Computed values

With rev-vdW-DF2, we obtain for Al(CH3)Cp adsorbed on Al/Ru-terminated RuAl(110) (remark: an adsorbate's ring lies on the surface, and has nearly left its metal; some starts fell apart, so it may be short-lived) a Bader charge on the adsorbate (net) of 0.11 e, an adsorbate-induced work function change, one adsorbate per 1.01 nm² of -0.48 eV and a top harmonic vibrational frequency of the adsorbed species of 3085 1/cm.
With rev-vdW-DF2, we obtain for CH2OH adsorbed on CH2CHCH2-precovered Ir(111) with 2.9 CH2CHCH2 per nm² (simulation cell of 1.03 nm² in the surface plane) a Bader charge on the adsorbate (net) of -0.14 e, a change in surface work function after adsorption of -0.03 eV and a top harmonic vibrational frequency of the adsorbed species of 3527 1/cm.
Calculations on C2H4 adsorbed on freestanding monolayer h-BN (molecular adsorption, coverage 0.74 nm⁻²) with r2SCAN+rVV10 yield a Bader charge on the adsorbate (net, positive for electron loss) of 0.00 e and a VL shift upon adsorption of 0.00 eV.
Calculations on atomic iodine adsorbed on rhodium (111) with CH2CHCH2 preadsorbed at 3.0 per nm² (simulation cell of 1.01 nm² in the surface plane) with rev-vdW-DF2 yield a Bader charge on the adsorbate (net) of -0.12 e, a change in surface work function after adsorption of 0.05 eV and a top harmonic vibrational frequency of the adsorbed species of 116 1/cm.
Calculations on Zr(MeCp) adsorbed on Al-terminated D023-ZrAl3(110) with rev-vdW-DF2 yield a Bader charge on the adsorbate (net) of 0.65 e, an adsorbate-induced work function change, one adsorbate per 1.47 nm² of -0.15 eV and a top harmonic vibrational frequency of the adsorbed species of 3151 1/cm.
With r2SCAN+rVV10, we obtain for SiMe4 adsorbed on α-cristobalite SiO2(101) with 4.9 F per nm² (molecular adsorption, coverage 0.61 nm⁻²) a Bader charge on the adsorbate (net, positive for electron loss) of 0.02 e and a VL shift upon adsorption of -0.09 eV.
With r2SCAN+rVV10, we obtain for CHF3 adsorbed on monolayer WS2 (freestanding) (molecular adsorption, coverage 0.72 nm⁻²) a Bader charge on the adsorbate (net, positive for electron loss) of -0.02 e and a VL shift upon adsorption of 0.21 eV.
With rev-vdW-DF2, we obtain for CH3C(C)NCCH2 adsorbed on the Al/Cu-terminated (001) surface of η2-CuAl, indexed with b < c < a a Bader charge on the adsorbate (net) of -2.96 e, an adsorbate-induced work function change, one adsorbate per 1.23 nm² of -0.21 eV and a top harmonic vibrational frequency of the adsorbed species of 3049 1/cm.